Simulation summary

| formula | case | theory | remark | result |
|---|---|---|---|---|
| amorphous CH (atomic ratio C:H = 91:9, 2.639 g/cc) | - | r²SCAN+rVV10 | a learned potential made the glass | harmonic vibrational heat capacity per unit mass at 500 K 1.29 J/(g K); harmonic vibrational heat capacity per unit mass at 600 K 1.48 J/(g K) |
| amorphous Ta0.56Ti0.44Ox | - | r²SCAN+rVV10 | a learned potential made the glass | Born effective charge averaged over O atoms -2.56 e; Born effective charge averaged over Ta atoms 6.37 e; Born effective charge averaged over Ti atoms 5.17 e |
| amorphous Hf0.74Ta0.18Ge0.08Ox | - | r²SCAN+rVV10 | a learned potential made the glass | mass density (ρ) 8.67 g/cc |
| amorphous zirconium-oxygen (33.3 at.% Zr and 66.7 at.% O) | H interstitial | HSE06 | this method missed its lab check; a learned potential made the glass | standard deviation over sites of the vertical charge transition level above the VBM, charge -1 to 0 0.18 eV |
| amorphous Ta84Si16 oxide | - | r²SCAN+rVV10 | a learned potential made the glass | Born effective charge averaged over O atoms -2.36 e; Born effective charge averaged over Si atoms 4.03 e; Born effective charge averaged over Ta atoms 6.01 e |
| amorphous aluminum-oxygen (40 at.% Al and 60 at.% O) | Au interstitial, mean over sites | HSE06 | this method failed its lab check; a learned potential made the glass | charge-state transition level (3+/2+) referenced to the VBM 0.93 eV; charge-state transition level (3+/2+) under the CBM 4.53 eV; charge-state transition level (2+/+) referenced to the VBM 0.84 eV; charge-state transition level (2+/+) under the CBM 4.63 eV; charge-state transition level (+/0) referenced to the VBM 3.59 eV; charge-state transition level (+/0) under the CBM 1.87 eV |
| amorphous Zn0.66Si0.26W0.08Ox | - | r²SCAN+rVV10 | a learned potential made the glass; this method failed its lab check; its conductivities tend to be low | κAF(300 K) 0.603 W m-1 K-1; 300 K thermal diffusivity 0.258 mm²/s |
| amorphous silicon lanthanum strontium oxynitride (Si0.82La0.13Sr0.05O0.482N0.935) | - | r²SCAN+rVV10 | a learned potential made the glass | mass density (ρ) 3.569 g/cc; elastic modulus 144.829 GPa; average coordination number of the cations 4.504; average bond distance 1.960 Å; formation energy -1.796 eV atom⁻¹ |
| amorphous Sb39As22Te39 | - | r²SCAN+rVV10 | a learned potential made the glass; this method failed its lab check; its conductivities tend to be low | kAF (T = 600 K) 0.159 W m-1 K-1 |
| amorphous Zr0.44La0.22Al0.2Hf0.14Ox | - | r²SCAN+rVV10 | a learned potential made the glass | harmonic vibrational heat capacity per unit mass at 100 K 0.164 J/(g K); harmonic vibrational heat capacity per unit mass at 150 K 0.251 J/(g K); harmonic vibrational heat capacity per unit mass at 200 K 0.319 J/(g K); harmonic vibrational heat capacity per unit mass at 250 K 0.369 J/(g K); harmonic vibrational heat capacity per unit mass at 300 K 0.406 J/(g K); harmonic vibrational heat capacity per unit mass at 400 K 0.453 J/(g K) |
| amorphous aluminum-silicon-oxygen (25 at.% Al, 12.5 at.% Si and 62.5 at.% O) | H on the O site, mean over sites, Fermi level at the valence band's top, against H2 molecules and O2 molecules | HSE06 | this method failed its lab check; a learned potential made the glass; HSE06 spreads holes too much in silica; the carrier often lies away from the defect | E_f (q = -1) 10.93 eV |
| amorphous Se0.58Sb0.35Ge0.07 | - | r2SCAN | a learned potential made the glass | low-frequency dielectric constant 23.881 |